At the harmonic transition-state theory on optB88-vdW//rev-vdW-DF2 level, the reaction Ru(acac)2* → Ru(CH3C(O)CC(CH3)O)(acac)* + H* on Ru/Si-terminated CsCl-type RuSi(110) (acac: acetylacetonate) (remark: the same calculation in rev-vdW-DF2 missed its lab check on barriers) shows a log10 of the forward rate constant in s⁻¹ at 200 °C of -9.0, a log10 of the forward rate constant in s⁻¹ at 300 °C of -5.2, a log10 of the forward rate constant in s⁻¹ at 400 °C of -2.5 and a lg(k_rev/s⁻¹) at 300 °C, site-normalised, unit coverages of -3.2.
At the RPBE//PBE0-D3(BJ) level, the gas-phase reaction AlH2(CH3CH(CH3)O) → AlH3 + CH3C(CH3)O (remark: the same calculation in ωB97M-V missed its lab check) shows a molar enthalpy of reaction at 298 K of 145.8 kJ mol⁻¹.
According to DFT-PBEsol, wurtzite AlN with Sc on 25% of the cation sites ((0001) film at -1% biaxial strain, one quasi-random Al36Sc12N48 cell) (remark: not checked against measurements) has a unit-cell edge length a of 3.194 angstrom and a c-axis lattice parameter of 5.045 angstrom.
According to r2SCAN+rVV10, t-ZrO2 (space group P42/nmc) with 12.5% Mo on the cation sublattice and 6.25% compensating cation vacancies per cation site (zero stress, one Zr26Mo4O64 special quasirandom structure (SQS)) (remark: the tetragonal cell is distorted, and is tetragonal only on average) has a V/N_cation of 33.75 Å^3.
At the HSE06 + Boltzmann transport with a constant relaxation time level, La3Sn5 (space group Cmcm) (r2SCAN-relaxed structure, b < a < c) (remark: the same calculation in r2SCAN missed its lab check on Hall coefficients for a constant mean free path) shows a weak-field ordinary Hall coefficient at 295 K with the magnetic field along the a axis of -8.09 ×10⁻¹⁰ m³/C, a low-field Hall coefficient R0 for H ∥ b at T = 295 K of -14.5 ×10⁻¹⁰ m³/C, an ordinary part of the weak-field Hall coefficient at 295 K for H//c (RH < 0 if electron-like) of -6.31 ×10⁻¹⁰ m³/C and an ordinary RH at 295 K (low-field limit, directional average, negative if electron-like) of -9.62 ×10⁻¹⁰ m³/C.
At the r2SCAN-D4//ωB97X-D3(BJ) level, gaseous GaCl(OH)2 (name: chlorodihydroxogallium) (remark: not checked against measurements) shows a vertical IE of 11.05 eV, an adiabatic IE of 10.90 eV, an adiabatic electron affinity Eea of 1.16 eV and a vertical detachment energy of the anion of 2.54 eV.
At the transition-state theory on optB88-vdW//r2SCAN+rVV10 level, bis(ethylcyclopentadienyl)ruthenium adsorbed on a full inhibitor layer of 1,3-diisopropylimidazol-2-ylidene (bound by IiPr + H* → C9H17N2*; 0.7 per nm²) on amorphous SiO2 with 4.1 OH per nm² (1.45 nm² cell) (remark: not checked against measurements; one patch of a glass that a learned potential made; the slab has a lower form; with estimated vibrations) shows a kB T² d ln k_des/dT for molecular desorption at 250 °C of 1.04 eV, a log10 of the rate constant for non-dissociative desorption in s⁻¹ at 150 °C of 5.8, a log10 of the rate constant for non-dissociative desorption in s⁻¹ at 250 °C of 8.2 and a log10 of the rate constant for non-dissociative desorption in s⁻¹ at 350 °C of 9.8.
According to ωB97M-V//ωB97X-D3(BJ), gaseous SiH2(OEt)2 (name: diethoxysilane) (remark: not checked against measurements) has a vertical IE of 10.39 eV and an adiabatic IE of 9.63 eV.
According to HISS, a H interstitial defect complexed with a N-for-O substitution in baddeleyite-type hafnium dioxide (O site, CN = 3 (Hf), d_avg = 2.08 Å, M = 1 μB (q = +1), 0 μB (q = 0)) (remark: one charge is never the lowest (negative U); this method missed its lab check) has a (0/+1) level relative to the valence band maximum of 1.72 eV and a (0/+1) level's depth below the conduction band minimum of 4.85 eV.
At the HSE06 on r2SCAN geometries level, a Ga atom (bonded to 4 O; 3.37 Å from the defect) at an O vacancy holding one H (charge -1; as H on metal; the missing O was bonded to 2 In and 2 Zn; nearest metals Zn at 2.0 Å, In at 2.3 Å, In at 2.4 Å, Ga at 2.5 Å and Zn at 2.6 Å) in amorphous phase of In-Ga-Zn-O with 3:1:1 cation stoichiometry (remark: such values missed their lab check; a learned potential made the glass; it may ionize in a larger cell; metals trap two of the electrons, and in HSE06 such forms are almost never as stable as charge +1; the sign means little, as η is near 1) shows a ⁷¹Ga quadrupolar coupling constant C_Q of 18.9 MHz.
At the PBEsol on HSE06 geometries level, B on Ga's site next to interstitial N in wurtzite GaN (space group P63mc) (charge 0, spin 1/2, about Cs symmetry, nucleus: Ga with 5 N at 1.98 to 2.17 Å, 2.17 Å from the atom with the most spin) shows a ⁶⁹Ga quadrupolar coupling constant CQ of 7.02 MHz and a net unpaired spin inside the atomic Voronoi polyhedron of 0.000 electrons.
According to HSE06 on r2SCAN geometries, a Ga atom (bonded to 4 O at 1.82 to 1.86 Å) (the higher in coupling of 2 such) in amorphous In-Ga-O with In:Ga = 3:1 (defect-free quenched configuration #4) (remark: such values missed their lab check; a learned potential made the glass) has a ⁷¹Ga quadrupolar coupling constant C_Q of 14.6 MHz.
At the HSE06 ΔSCF on r2SCAN geometries level, the O atom (of those within 4 Å) whose 1s level changes most at an O vacancy (charge 0) in amorphous In-Zn oxide (In:Zn = 1:5) (remark: not checked against measurements; a learned potential made the glass; some sites may ionize in a larger cell) shows a mean O 1s binding energy of 8 sites minus that of all O atoms in the defect-free film of 0.10 eV, an O 1s core-level shift (CLS) from the mean O 1s BE of the defect-free film, minimum across 8 sites of -0.56 eV, a ΔBE(O 1s) relative to the O mean in the defect-free film (max of 8 sites) of 0.55 eV, an O 1s binding energy shift scatter (1σ, 8 sites) of 0.32 eV, a chemical shift of the O 1s binding energy with respect to its average in the defect-free film, averaged over the 3 O atoms bound to 1 In and 3 Zn of 0.35 eV and an average O 1s binding energy shift of the 3 O atoms coordinated by 4 Zn, with respect to the O average in the defect-free film of 0.06 eV.
At the r2SCAN+rVV10 level, tin-doped HfO2 in the polar Pca2_1 phase, Sn on 3.12% of cation sites (0 GPa, Hf31SnO64 quasirandom supercell, single configuration, single domain, 1-axis on the long axis, 3-axis on the polarization vector as defined from cubic fluorite) shows an electronic (clamped-ion) part of the piezoelectric coefficient e33 of 0.61 C/m², an internal-relaxation part of the piezoelectric stress coefficient e33 of -2.11 C/m² and an unrelaxed-ion elastic constant C33 of 454 GPa.
According to r2SCAN+rVV10, the band of the twist of NH2 bonded to two Si (mixed with the Mo-N stretch of N bonded to Mo and Si; Si-N stretch of N bonded to Mo and Si; the lower in wavenumber of 2 such; one mode per cell) at the reacting site after the step N-MoF5* + NH3 → N-MoF4(NH2)* + HF (earlier: MoF6 binds at N-H and loses F as HF; one surface proton had also moved) on β-Si3N4(0001) surface terminated with 6.0 NH2 and 6.0 NH per nm² (lateral cell size 1.5 nm²) (remark: not checked against measurements; the product may have lower forms) has an infrared band strength per cell for out-of-plane polarisation of 150 km/mol.
According to transition-state theory on PBEsol with r2SCAN+rVV10's prefactor, a single Co adatom on Mo(110) with both in-plane lattice constants reduced by 1.5% (remark: not checked against measurements; functionals disagree on its spin) has a jump rate per path along the easiest diffusion direction at 25 °C of 1300 s⁻¹, a jump rate per path along the easiest diffusion direction at 100 °C of 97000 s⁻¹, a jump rate per path along the easiest diffusion direction at 250 °C of 1.3e+07 s⁻¹ and a jump rate per path along the easiest diffusion direction at 400 °C of 2e+08 s⁻¹.